{"compound": "AgCu5Sn2", "space_group": "Amm2, No. 38", "system": "cobalt dopant on a copper site (Co_Cu) (site 1 of 3), 1 in 20", "method": "r2SCAN meta-GGA", "mean density of states in a window of roughly ±0.4 eV centred on E_F [states/eV per atom]": 0.306}
{"compound": "ScInAl2S6", "space_group": "R3, No. 146", "system": "mercury dopant on an aluminum site (Hg_Al) (site 2 of 2), 12.5% Hg", "method": "r2SCAN meta-GGA", "cell spin magnetic moment [μB]": 0.996, "largest single-site spin moment (m_max) [μB]": 0.095}
{"compound": "Ag3Pd", "space_group": "Pm-3m, No. 221", "method": "AM05", "remark": "doubtful", "mean density of states in a window of roughly ±0.2 eV centred on E_F [states/eV per atom]": 0.279}
{"compound": "GeSi3O8", "space_group": "P-4", "method": "DFT (PBEsol)", "lattice parameter a [angstrom]": 4.971, "lattice parameter c [angstrom]": 7.433}
{"compound": "In3Al2GaSe6", "system": "two-dimensional structure", "method": "HSE06 hybrid DFT", "remark": "doubtful", "EA [eV]": 3.97}
{"compound": "Cd4S3Se", "space_group": "P3m1, No. 156", "method": "DFT (PBEsol)", "lattice parameter a [angstrom]": 4.174, "lattice parameter c [angstrom]": 13.62}
{"compound": "CdPbSSe", "space_group": "R3m, No. 160", "method": "DFT (PBE)", "computed electronic band gap [eV]": 0.57}
{"compound": "GeGa2Te4", "system": "neutral vacancy on the tellurium sublattice (V_Te) (next to 6 Ga) in a sheet, 28-atom cell, from the pure elements", "method": "PET-OMAD-S (machine-learned potential)", "energy of formation [eV]": 0.61}
{"compound": "Si5C3", "space_group": "P-43m, No. 215", "method": "r2SCAN meta-GGA", "largest normal-mode wavenumber at the simulation cell's Brillouin-zone center [cm-1]": 687.2}
{"compound": "MgZn5S2Se3Te", "space_group": "Pm, No. 6", "method": "MACE-MPA-0 (machine-learned potential)", "Hill-averaged shear modulus G_H [GPa]": 21.90, "aggregate Young's modulus Y (VRH) [GPa]": 57.49, "largest normal-mode wavenumber at the simulation cell's Brillouin-zone center [cm-1]": 333.0, "ΔH_mix relative to Zn6S2Se3Te (Pm) and Mg6S2Se3Te (Pm) [meV per atom]": 16.52, "Voigt-Reuss-Hill Poisson ratio ν_VRH": 0.312, "speed of sound (longitudinal, polycrystalline) [km/s]": 4.227}
{"compound": "InAlSb2", "space_group": "R3m, No. 160", "system": "(11-20) surface plane, 6.7 Å film", "method": "DFT (PBE)", "remark": "doubtful: the gap is so narrow that the bands may be crossed or inverted", "computed electronic band gap [eV]": 0.07}
{"compound": "AlGaAs2", "space_group": "Cm", "method": "HSE06 hybrid DFT", "computed electronic band gap [eV]": 1.89}
{"compound": "LuNiP", "space_group": "F-43m, No. 216", "system": "neutral vacancy on the phosphorus sublattice (V_P), 24-atom cell, from the pure elements", "method": "MACE-MPA-0 (machine-learned potential)", "energy of formation [eV]": 4.25}
{"compound": "Ga3Al2P5", "space_group": "R3m", "system": "(11-20) surface, 7.8 Å film", "method": "r2SCAN meta-GGA", "remark": "doubtful: it includes the strain energy of another functional's geometry", "surface energy [J m-2]": 0.95}
{"compound": "VMoN2", "space_group": "P-6m2", "system": "(11-20) surface, 5.6 Å film", "method": "DFT (PBEsol)", "mean density of states in a window of roughly ±0.2 eV centred on E_F [states/eV per atom]": 0.604}
{"compound": "Sn3C2Ge", "space_group": "P3m1", "system": "(11-20) surface, 3.8 Å film", "method": "DFT (PBE)", "ionization potential [eV]": 4.75}